BaAs2O6 in C2/c, no. 15, n-type conduction | HSE06 + spin-orbit coupling | Seebeck coefficient at 600 K (doping 1e+18 per cm³): -495 μV/K | Seebeck coefficient at 600 K (doping 1e+19 per cm³): -299 μV/K | Seebeck coefficient at 600 K (doping 1e+20 per cm³): -126 μV/K
SrZrF6 in Cmme, holes | r2SCAN + spin-orbit coupling | Seebeck coefficient at 600 K (doping 1e+18 per cm³): 800 μV/K | Seebeck coefficient at 600 K (doping 1e+19 per cm³): 602 μV/K | Seebeck coefficient at 600 K (doping 1e+20 per cm³): 404 μV/K | Seebeck coefficient at 600 K (doping 1e+21 per cm³): 213 μV/K
Cu2HgSnS4 in I-42m, no. 121, n-type conduction | r2SCAN + spin-orbit coupling (remark: The undoped crystal's own electrons and holes change the coefficient by 10 μV/K or more up to 10¹⁸ per cm³ at 300 K, up to 10¹⁹ at 600 K and up to 10¹⁹ at 900 K, and the second set's often at heavier doping and lower temperature too. Those values hang on the gap, and on giving electrons and holes the same relaxation time. r2SCAN usually makes a gap too narrow. HSE06 gives these bands a gap of 0.70 eV) | Seebeck coefficient at 600 K (doping 1e+18 per cm³): -56 μV/K | Seebeck coefficient at 600 K (doping 1e+19 per cm³): -83 μV/K | Seebeck coefficient at 600 K (doping 1e+20 per cm³): -64 μV/K
Cu3VTe3Se in R3m, no. 160, n-type conduction | r2SCAN + spin-orbit coupling (remark: The undoped crystal's own electrons and holes change the coefficient by 10 μV/K or more up to 10¹⁹ per cm³ at 600 K and up to 10²⁰ at 900 K, and the second set's often at heavier doping and lower temperature too. Those values, of which some even have their sign reversed, hang on the gap, and on giving electrons and holes the same relaxation time. r2SCAN usually makes a gap too narrow. HSE06 gives these bands a gap of 1.03 eV) | Seebeck coefficient at 600 K (doping 1e+18 per cm³): -105 μV/K | Seebeck coefficient at 600 K (doping 1e+19 per cm³): -581 μV/K | Seebeck coefficient at 600 K (doping 1e+20 per cm³): -402 μV/K | Seebeck coefficient at 600 K (doping 1e+21 per cm³): -212 μV/K